Computed values

Ga5 P4 Sb1 (R3m) (under 4.5 GPa) was studied in DFT (r2SCAN) (remark: without LO-TO splitting), where its highest zone-center phonon equals 403 cm-1.